Calculated properties

When Sb substituting for Te in a sheet of TiSeTe (1 in 12) is calculated with PBE (remark: doubtful), the electron work function is 4.84 eV.
When a NbWMo2(010) slab (Cmmm) (6.7-Å-thick slab) is calculated with PBEsol, the electron work function is 4.80 eV.
When a CoPt(001) slab (Pmma) (4.6-Å-thick slab) is calculated with PBEsol, the electron work function is 5.45 eV.
We ran PBEsol on an orthorhombic CuS(001) slab (21.9-Å-thick slab) and found that its electron work function is 3.19 eV.
When the (010) surface of Ti2CrN3 (Immm) (8.3 Å film) is calculated with optB86b-vdW, the electron work function is 3.60 eV.
When a MnWSi2(010) slab (Amm2) (9.0-Å-thick slab) is calculated with PBE (remark: doubtful), the electron work function is 4.56 eV.
We ran r2SCAN on a WMn2Sn(110) slab (Fm-3m) (4.3-Å-thick slab) (remark: doubtful) and found that its electron work function is 4.50 eV.
When a film with its surfaces parallel to the (11-20) planes of Ni2AsI (about 8 Å thick, orientation given in the ordered crystal's axes, with bromine in place of the outermost iodine) is calculated with LDA, the electron work function is 5.45 eV.
When Cl(Se) (6-fold site) in a sheet of Bi2Se3 (biaxial strain ε_∥ = +1%, Cl doping level 16.7%) is calculated with PBE, the electron work function is 4.36 eV.
We ran PBEsol on a sheet of W2Zr2S6TeSe (remark: doubtful) and found that its electron work function is 5.52 eV.
When a Hf4PtCd(100) slab (C2/m) (22.6-Å-thick slab) is calculated with PBEsol, the electron work function is 4.15 eV.
We ran PBE on the (10-11) surface of Sn4As3 (R-3m) (7.2 Å film) and found that its electron work function is 4.33 eV.
We ran WC on a film with its surfaces parallel to the (001) planes of PtAl (with a thickness of about 10 Å) and found that its electron work function is 4.59 eV.
We ran PBEsol on a MoGe(001) slab (P213) (10.0-Å-thick slab) and found that its electron work function is 4.31 eV.
When a film with its surfaces parallel to the (010) planes of Ta2AsP (~8 Å thick ({100} of the parent tetragonal lattice), outermost As replaced by Ge) is calculated with rev-vdW-DF2, the electron work function is 4.88 eV.
When an orthorhombic NiGe(010) slab (Pnma) (3.5-Å-thick slab) is calculated with LDA, the electron work function is 4.78 eV.
When a Ni3Fe(100) slab (Pmmn) (8.1-Å-thick slab) is calculated with PBE, the electron work function is 4.99 eV.
When a NiAs-type IrSn(10-10) slab (P63/mmc) (3.5-Å-thick slab) is calculated with r2SCAN, the electron work function is 4.64 eV.
We ran PBE on a two-dimensional (2D) nanosheet of MoTe2 and found that its electron work function is 4.47 eV.
We ran PBE on a PdNiGeSi(100) slab (Pmn21) (8.4-Å-thick slab) and found that its electron work function is 4.58 eV.
When a TiWSi4(010) slab (Amm2) (8.4-Å-thick slab) is calculated with RPBE, the electron work function is 4.47 eV.
Measurements on Te (A8, P3121) find a work function of 4.76 eV (photoelectric). When the (10-11) surface of trigonal Te (P3221) (14.8 Å film) is calculated with revPBE, the electron work function is 4.45 eV.
We ran LDA on a LaSbTe(100) slab (P4/nmm) (10.9-Å-thick slab) and found that its electron work function is 4.55 eV.
When a HfTiN2(001) slab (Pmmn) (10.5-Å-thick slab) is calculated with LDA, the electron work function is 3.26 eV.